When Mg$_{8}$CrPd$_{40}$Sb$_{7}$ (I4/mmm) (without spin polarization) is calculated with DFT (r2SCAN), the volume is 16.7 Å³ per atom.

When BiMg$_{2}$O$_{4}$ (Fd$\bar{3}$m) is calculated with DFT (r2SCAN), the volume is 12.3 Å³ per atom.

When Mg3MnO4 (R-3m) is calculated with r2SCAN+U, the volume is 9.7 Å³ per atom.

When Y3Sc (P63/mmc) is calculated with DFT (r2SCAN), the volume is 31.4 Å³ per atom.